HgMnTe2 (P-4m2, No. 115), (001) plane strained biaxially by +1.5% / SCAN / largest spin moment on one atom 4.213 μB